Computed values

ScGaIn₂O₆ (R3) by DFT (PBEsol) => energy of mixing from ScInO3 and GaInO3 in the R3c structure 3.065 meV/atom